First-principles data

Compound  Symmetry  Case  Functional  Remark  Result  experiment
MgNi2Sn  Fm-3m, #225  -  revPBE  -  density of states within about 0.2 eV of the Fermi level 0.519 states/eV per atom; mean Fermi velocity 6.331 10⁵ m/s  -
C14 Laves phase YRe2  -  -  PBE  -  volume 19 Å³ per atom  -
(100) Hf3CN2 surface  C2/m, #12  slab thickness = 9.7 Å  r2SCAN  doubtful: it includes the strain energy of another functional's geometry  surface energy 3.7 J/m²  -
CsMn2P2  I4/mmm, #139  Mn-site Cu, Cu doping level: 25%  PBE  doubtful  density of states within about 0.4 eV of the Fermi level 0.583 states/eV per atom; spin polarisation near the Fermi level -14.85 %; net spin moment of the cell 2.402 μB; largest spin moment on one atom 2.210 μB  -
ScInO3  R3c, #161  -  r2SCAN  -  lattice constant a 5.425 Å; lattice constant c 14.50 Å; density 5.601 g/cm³; mean distance to the nearest neighbour 2.084 Å; shortest distance between two atoms 2.072 Å  -
PtS2  P-3m1  sheet, 2 layers  PBE+D3(BJ)  -  electron affinity 4.8 eV  -
(001) Co3Pd2 surface  C2/m, #12  slab thickness = 8.2 Å  PBEsol  -  magnetic moment 1.2 μB per atom  -
rock-salt BaTe  Fm-3m  (110) surface, 22.6 Å film  r2SCAN  -  ionization energy 4.1 eV  BaTe (cubic, Fm-3m): ionisation energy = 4.8 eV (298 K, photoelectric threshold)
bismuth oxyselenide (Bi2O2Se)  I4/mmm, #139  (101) surface plane, slab thickness = 11.1 Å  PET-MAD-S 1.6+D3(BJ) (machine-learned potential)  -  surface energy 0.7 J/m²  -
CuAl5  Cmmm  Li substituting for Cu, 1 in 6  PBEsol  -  substitution energy 0.0 eV  -
vanadium diselenide (VSe2)  P-3m1, #164  nanosheet, 1 layer thick  LDA  not the ground state  density of states within about 0.2 eV of the Fermi level 0.849 states/eV per atom; largest spin moment on one atom 0.001 μB  -
(11-20) AuCrO2 surface  R-3m, #166  slab thickness = 4.6 Å  PBE  -  largest spin moment on one atom 2.730 μB  -
LiPF6  R-3  neutral F vacancy, under +3% of biaxial strain in the (0001) plane (on the ordered crystal's own axes), 32-atom cell  PBE  -  mean outward shift of the defect site's first shell of neighbours -0.043 Å; largest shift of a host atom 0.228 Å  -
TaNbP2  Imm2, #44  -  r2SCAN  doubtful  calculated gap between filled and empty levels 0.026 eV  -
1T-hafnium diselenide  P-3m1, #164  nanosheet, number of layers: 3  LDA+SOC  -  ionization energy 5.5 eV  -
Ta4Co2N  Fd-3m, #227  neutral interstitial B atom, 28-site supercell  r2SCAN  -  density of states within about 0.4 eV of the Fermi level 0.678 states/eV per atom; spin polarisation near the Fermi level -23.58 %; net spin moment of the cell 9.227 μB; largest spin moment on one atom 1.282 μB  -
VGe2Sb  R3m, #160  -  LDA  -  elastic Debye temperature 258.2 K  -
CoCu  P-3m1  (10-10) surface, 4.3 Å film  PBE  -  magnetic moment 0.9 μB per atom  -
ScSbO4  I-4, #82  Sc-site Cd, on 1 of 8 sublattice sites  PBE  doubtful: it includes the strain energy of another functional's geometry  substitution energy 8.3 eV  -
In4PAs3  Pmm2  Te substituting for As (site 1 of 2), 1 in 12  PET-OMAD-S (machine-learned potential)  -  substitution energy -0.1 eV  -
RuCuAl2  Cmme  Co substituting for Cu, 1 in 8  LDA  -  density of states within about 0.4 eV of the Fermi level 0.544 states/eV per atom; spin polarisation near the Fermi level -9.72 %; net spin moment of the cell 1.103 μB; largest spin moment on one atom 0.856 μB  -
(001) PtNi2 surface  Immm, #71  slab thickness = 7.7 Å  PBE  doubtful: it includes the strain energy of another functional's geometry  surface energy 2.4 J/m²  -
(111) L12 MnZn3 surface  Pm-3m, #221  slab thickness = 6.6 Å  PBE  not the ground state; doubtful  spin polarisation near the Fermi level -29.86 %  -
zirconium (Zr)  Fm-3m, #225  (001) surface plane, slab thickness = 11.3 Å  PBE  -  mean distance to the nearest neighbour 3.104 Å; distance between the film's outermost nuclei 8.790 Å; shortest distance between two atoms 3.079 Å  -
Cd4SSe2Te  P3m1, #156  neutral missing Cd atom (next to 3 Se and 1 Te), relative to the pure elements, supercell of 32 atoms  PET-MAD-S 1.6 (machine-learned potential)  -  formation energy 2.9 eV  -
Y2ScInN4  Cm, #8  -  PBE  -  shortest distance between two atoms 2.247 Å  -
NbMoN2  P-6m2, #187  neutral missing N atom, 48-site supercell  PBEsol  -  density of states within about 0.4 eV of the Fermi level 0.426 states/eV per atom  -
fluorite-type PtAl2  Fm-3m  (110) surface, 16.8 Å film  rSCAN  -  calculated band gap 0.0 eV  bulk PtAl2 (Fm-3m): band gap = 0 eV (a metal, no gap)
Li6CuAl  P-6m2  -  PET-OMAD-S (machine-learned potential)  -  elastic constant C44 8.60 GPa; Poisson's ratio (Hill average) 0.361  -
TaWMo2S8  Pmm2  neutral Ta interstitial, 24-atom cell  PBE+D3(BJ)  -  density of states within about 0.4 eV of the Fermi level 0.262 states/eV per atom  -
BiSbS3  C2/m, #12  nanosheet, 1 layer thick  PBE+D3(BJ)  -  cleavage energy 0.3 J/m²  -
(11-20) InGa4P5 surface  R3m, #160  slab thickness = 5.9 Å  LDA  -  ionization energy 5.4 eV  -